Calculated properties

Within r2SCAN meta-GGA, Mg<sub>Sn</sub> in fluorite-type PtSn<sub>2</sub> (substituted fraction x = 1/16) (remark: doubtful) is found to have a substitutional energy of -1.23 eV. Se<sub>Te</sub> in AgAl<sub>3</sub>As<sub>2</sub>Te<sub>2</sub> (P-4m2) (substituted fraction x = 1/8) was studied in PET-MAD-S 1.6 (machine-learned potential), where its substitutional energy equals -0.60 eV.